First-principles data

wurtzite AlN, N on the Al site (N_Al), charge -1, spin 1/2, about Cs symmetry, nucleus: Al with 4 N at 1.85 to 1.92 Å, 2.98 Å from the atom with the most spin, mean of 2 alike
functional: PBEsol on HSE06 geometries
quadrupole coupling constant C_Q(²⁷Al): 5.67 MHz
site spin magnetisation (Voronoi-cell integration): 0.006 electrons

amorphous mixed oxide of indium, gallium and zinc in the atomic proportions 1:3:6, O atom (bonded to 4 Zn; 3.40 Å from the defect) at an O vacancy (charge +2; the missing O was bonded to 1 Ga and 2 Zn; nearest metals Zn at 1.9 Å, Ga at 2.4 Å, Zn at 2.5 Å, Ga at 2.8 Å and Zn at 3.6 Å)
functional: LAK on r2SCAN geometries
remark: such values missed their lab check; a learned potential made the glass
oxygen-17 quadrupolar coupling C_Q: -2.54 MHz

O at an interstitial position in the asymmetric Σ33 interface between (-2 -13 5)- and (-3 -3 2)-faced bcc Mo grains, 33.6° misorientation, number 86 of 90 candidate sites, most stable first, ranked by a machine-learned force field, solute areal density 0.72 nm⁻²
functional: r²SCAN
shortest O–Mo interatomic distance: 1.94 Å
Bader charge q_B of the O impurity: -1.27 e
atomic volume of the O solute (Voronoi): 10.1 Å^3

gas-phase DEA pathway of Mo(C2H4)(CO)2 with Mo(C2H4)(CO)⁻ as the ionic fragment and CO as the neutral fragment
functional: CCSD(T)//ωB97X-D3(BJ)
remark: not checked against measurements; some of this molecule's thresholds have a large triples correction; a ground state's spin is unsure
0 K thermochemical threshold energy: 1.12 eV

4H-SiC (P63mc), Si–vacancy defect pair (Si_C–V_C), 4H polytype, charge +2, on the C site with 4 Si at 1.89 Å, atom: Si with 3 C at 1.81 Å, 2.2 Å from the defect
functional: r2SCAN ΔSCF
remark: such values missed their lab check; the frozen core may make Si's shifts 10 to 20% too large
Si 2p binding energy shift with respect to the corresponding site in the pristine bulk: 1.29 eV
Si 2p core-level binding energy shift relative to the average over Si sites in the perfect crystal: 1.27 eV
initial-state Si 2p binding-energy shift with respect to the corresponding site in the pristine crystal: 1.61 eV
ΔE_B(Si 2p) due to final-state effects (vs. the same site in the pristine host): -0.32 eV

amorphous indium gallium oxide with an atomic In:Ga ratio of 1:2, Ga atom (bonded to 5 O at 1.83 to 2.00 Å), melt-quench model no. 1, without defects
functional: r2SCAN with semicore states
remark: such values missed their lab check; a learned potential made the glass
⁷¹Ga NMR quadrupolar coupling parameter C_Q: -19.2 MHz

α-quartz SiO2 (P3221), N on O's site next to interstitial Cu, charge -1, spin 1/2, about C1 symmetry, nucleus: Cu with 1 N at 1.90 Å, 1 Si at 2.31 Å and 1 O at 2.36 Å, part of the defect and with the most spin
functional: HSE
remark: this charge is never the stable one
site spin magnetisation (Voronoi-cell integration): 0.304 electrons
s-orbital spin population in the atom's PAW sphere: 0.091 electrons
p-orbital spin population in the atom's PAW sphere: 0.035 electrons
d-orbital spin population in the atom's PAW sphere: -0.015 electrons

hydroxylated bixbyite In2O3(111), with 3.4 bridging OH per nm², C atom (in C3H9Si; bonded to 3 H and Si; one of 3 alike) of the adsorbed product of the step O-H* + SiMe3(NMe2) → O-SiMe3* + HNMe2, coverage 0.56 per nm²
functional: PBEsol ΔSCF on r2SCAN+rVV10 geometries
remark: not checked against measurements; the product may have lower forms
C 1s BE shift referenced to C attached to 3 H and one Si in TMSDMA vapor: -1.29 eV

low-density non-crystalline InGaZnO4 (mass density 4.75 g/cm³), O atom (bonded to 1 Ga and 3 Zn at 1.84 to 2.16 Å), melt-quench model no. 1, without defects
functional: r2SCAN with semicore states
remark: such values missed their lab check; a learned potential made the glass
oxygen-17 quadrupolar coupling C_Q: 3.24 MHz

pseudomorphic copper on tantalum (110), 2-layer film
functional: r2SCAN+rVV10
workfunction: 4.39 eV
shortest distance between the first layer and substrate Ta atoms: 2.62 Å
net atomic charge from Bader analysis, per first-layer atom: -0.31 e
abs(μ_spin) per atom (Hirshfeld, top layer): 0.00 μB
d-band center (ε_d) of the topmost layer relative to E_F: -2.14 eV

a-Al2O3 slab with 7.2 surface OH per nm², reaction [C6H6N]* + Ru(tmm)(CO)3 → [C6H6N]Ru(tmm)(CO)2* + CO (Ru(tmm)(CO)3 = tricarbonyl(trimethylenemethane)ruthenium) at a full inhibitor layer of aniline (bound by aniline + OH* → C6H6N* + H2O; 4.5 per nm²), less one molecule per cell,, simulation cell cross-section 1.11 nm²
functional: HSE06-D3(BJ)//r2SCAN+rVV10
remark: not checked against measurements; an unconfirmed saddle; one patch of a glass that a learned potential made; the slab has a lower form
saddle-point energy relative to the isolated reactants: 1.27 eV
barrier height measured from the adsorbed state: 1.81 eV

isolated system of one neutral arsenic atom and one neutral bromine atom, lowest electronic state found, relative to the separated-atom limit
functional: scalar-relativistic r2SCAN
remark: not checked against measurements
interaction energy at a separation of 0.6 Å: 1050.5 eV
interaction energy at a separation of 0.7 Å: 581.9 eV
interaction energy at a separation of 0.8 Å: 339.0 eV
interaction energy at a separation of 0.9 Å: 209.1 eV
interaction energy at a separation of 1 Å: 134.4 eV
interaction energy at a separation of 1.1 Å: 88.07 eV

rutile TiO2 with 1 Ge for Ti in 16 formula units, stress-free, space group Fmmm
functional: DD-PBE0 on r2SCAN+rVV10 geometries
remark: not checked against measurements
theoretical band-gap energy: 2.97 eV

CO* → C* + O* on O-precovered Ir(211) (3.7 O/nm²), cell cross-section 1.09 nm^2
functional: RPBE//rev-vdW-DF2
activation energy (E_a) relative to the adsorbed reactant state: 3.05 eV
E_a of the reverse step, with the products adsorbed apart as the reference: 0.83 eV
E_TS − E(gas-phase reactant): 1.45 eV
ΔE_TS relative to the clean surface (gas-phase reference for both): 1.05 eV

CH3CH(CH3)CH3 adsorbed on the Ru(10-15) surface
functional: r2SCAN+rVV10//rev-vdW-DF2
remark: the same calculation in rev-vdW-DF2 missed its lab check
E_ads (negative if bound): -1.00 eV
ΔE_form (ref. CH4(g) and H2(g)): 1.15 eV

Si0.5Ge0.5(100) (2×1) reconstruction with one F on each atom of the dimers, etch step (*Si)2GeF2 + HF(g) → (*Si)GeF3 + *SiH (HF breaking the Ge-Si back bond; once the site has reacted with 1 F2), initial bond lengths at one Ge site: Ge–F 1.72 and 1.77 Å, Ge–Si 2.39 and 2.40 Å, cell area 1.22 nm²
functional: r2SCAN+rVV10
remark: not checked against measurements; one random arrangement of the alloy
ΔE_ads before reaction (negative if bound): -0.55 eV
reaction energy from the separated reactants to the product: -0.32 eV